Formula  Case  Functional  Remark  Magnitude of the vacuum-level offset between the two faces [eV]
free-standing (110)-oriented film of polar orthorhombic HfO2 (Pmn21, 5 cation layers thick)  planes indexed using lattice constants 3.4, 5.1, 3.8 Å, after adsorption of 4 H2O on each face of the 47 Å² cell  r2SCAN on r2SCAN+rVV10 geometries  not checked against measurements; sensitive to the arrangement of H  0.01
a free-standing (011) film of 8 cation layers cut from monoclinic (P21/c) ZrO2  with 1 HF taken up on each face per 38 Å² cell  PBEsol on r2SCAN+rVV10 geometries  not checked against measurements; sensitive to the arrangement of H  0.00
free-standing (211) slab of antipolar orthorhombic (Pbca) Hf0.5Zr0.5O2 with 5 cation layers  hkl relative to a 10.0 Å × 5.2 Å × 5.1 Å cell, alternating Hf and Zr cation planes, each surface covered with 4 H2O per 90 Å² cell  PBEsol on r2SCAN+rVV10 geometries  not checked against measurements; sensitive to the arrangement of H  0.34